DFT results

Crystal, System, Functional, Remark, Ge Bader charge (ground state) [e], Atoms-in-molecules (AIM) charge on Ge with the core vacancy present and its charge counted [e]
pristine p(2×2)-reconstructed Ge(100) with buckled dimers, "surface Ge atom (bonded to 4 Ge, and to Al of the adsorbate; 1.6 Å below the adsorbate-free surface's top heavy atom) beside intact adsorbed AlMe3, coverage 0.78 per nm²", r²SCAN on r²SCAN+rVV10 geometries, "at best metastable, as a reacted form is lower", -0.43, -0.68